Crystal, Case, Theory, Remark, Result
Si₂Ge-back-bonded Ge dangling bond near the interface of SiO2 with strain-free Si0.75Ge0.25(001), "1.4 Å into the Si0.75Ge0.25 from interface 1, total charge 0, reaction: Ge• + H2 → Ge-H + H", r2SCAN+rVV10, "one path at one site in one model; the released atom ends up bonded, not free; the reactants have a lower arrangement; the same calculation in HSE06 missed its lab check", activation barrier in the forward direction 1.25 eV; energy change of the reaction (products minus reactants) 0.39 eV
undercoordinated C atom substituting for Si in the topmost layer and bonded only to three C near the boundary between SiO2 and the polar faces of 4H-SiC (model 4), "0.9 Å into the 4H-SiC from interface 1, the Si face, (0001), of 4H-SiC against SiO2, total charge 0, reaction: C• + HF → C-F + H", r2SCAN+rVV10, one path at one site in one model; not checked against measurements, activation barrier in the forward direction 2.44 eV; reverse barrier 0.77 eV; energy change of the reaction (products minus reactants) 1.67 eV
O dangling bond (backed by one Si) near the interface of SiO2 on Si(001), "3.8 Å into the amorphous SiO2 from interface 1, total charge 0, reaction: O-H + H′2 → O-H′ + HH′", RPBE, one path at one site in one model; the reactants have a lower arrangement; the same calculation in HSE06 missed its lab check, activation barrier in the forward direction 2.60 eV; energy change of the reaction (products minus reactants) -0.19 eV
a Si dangling bond (backed by three N) near the interface of Si3N4 on the polar faces of GaN, "1.0 Å into the amorphous Si3N4 from interface 2, the N face, (000-1), of GaN against Si3N4, total charge 0, reaction: Si• + H2 → Si-H + H", HISS, one path at one site in one model; not checked against measurements, activation barrier in the forward direction 0.57 eV
O-vacancy defect near the interface of an amorphous SiO2 film on amorphous InGaZnO4 (model #2), "0.5 Å into the amorphous InGaZnO4 from interface 2, total charge 0, reaction: among the atoms of the O vacancy + H2, a step that breaks In-Si, Zn-O and H-H and forms In-O, In-O, In-O, In-H, Zn-O, Zn-O and Si-H", HSE06, one path at one site in one model; a more direct path may be much lower; not checked against measurements, activation barrier in the forward direction 1.22 eV; reverse barrier 2.15 eV
an O vacancy near the interface of amorphous Al2O3 on bixbyite In2O3(001), "0.0 Å into the bixbyite In2O3 from interface 1, total charge 0, reaction: the O vacancy + H2 → 2 H on its cations", HISS, one path at one site in one model; not checked against measurements, activation barrier in the forward direction 0.93 eV; reverse barrier 1.17 eV; energy change of the reaction (products minus reactants) -0.24 eV
"As DB with one Al, one Ga and one In back bond near the Al2O3/As-terminated In0.5Ga0.5As(001) interface", "1.1 Å into the In0.5Ga0.5As from interface 1, the upper As-terminated (001) face of In0.5Ga0.5As against Al2O3, total charge 0, reaction: As• + H2 → As-H + H", LC-ωPBE, "one path at one site in one model; the released atom ends up bonded, not free; more than one step, with one saddle converged; not checked against measurements", activation barrier in the forward direction 1.09 eV; reverse barrier 1.68 eV
near-interface oxygen vacancy in a-HfO2/a-InGaZn4O7, "1.8 Å into the amorphous HfO2 from interface 2, total charge +2, reaction: H in the O vacancy + H on a nearby anion → the vacancy + H2", HSE06, one path at one site in one model; not checked against measurements, activation barrier in the forward direction 1.08 eV
O vacancy near an interface of the HfO2/SiO2/Si(110) stack, "1.2 Å into the amorphous SiO2 from interface 1, the upper (110) face of Si against SiO2, total charge 0, reaction: Si-Si + H2 → Si-H + H-Si", r2SCAN+rVV10, one path at one site in one model; not checked against measurements, activation barrier in the forward direction 1.33 eV; reverse barrier 2.54 eV; energy change of the reaction (products minus reactants) -1.21 eV
Ge DB backed by three Ge atoms near the Ge(001)/GeO2 interface, "1.5 Å into the Ge from interface 2, total charge 0, reaction: Ge• + H2 → Ge-H + H", r2SCAN+rVV10, "one path at one site in one model; the released atom ends up bonded, not free; not checked against measurements", activation barrier in the forward direction 1.31 eV
a Ge dangling bond (backed by three Ge) near the interface of SiO2 on Ge(001), "1.1 Å into the Ge from interface 2, total charge 0, reaction: Ge• + H2 → Ge-H + H", r2SCAN+rVV10, one path at one site in one model; a doubtful saddle; no saddle lies above both ends; not checked against measurements, activation barrier in the forward direction 1.51 eV